Calculated properties

crystal; symmetry; theory; remark; result
Al₄PAsSb₂; #121; DFT-PBEsol; -; "hole mass (harmonic mean over directions) 0.216 m_e; shear modulus (Hill average) 34.50 GPa; Young's modulus (Hill average) 87.83 GPa; elastic constant C11 96.48 GPa; elastic constant C12 48.54 GPa; elastic constant C13 48.48 GPa"
K2InLiTeSe; I212121; DFT-HSE06; doubtful; hole mass (harmonic mean over directions) 0.852 m_e
Mg₄ZnO₅; #71; DFT-PBEsol; -; "hole mass (harmonic mean over directions) 2.124 m_e; shear modulus (Hill average) 112.3 GPa; Young's modulus (Hill average) 274.9 GPa; Poisson's ratio (Hill average) 0.224; longitudinal speed of sound in a polycrystal 8.590 km/s"
Ba₃PbZr₂O₉; #164; DFT-PBEsol; doubtful; hole mass (harmonic mean over directions) 1.200 m_e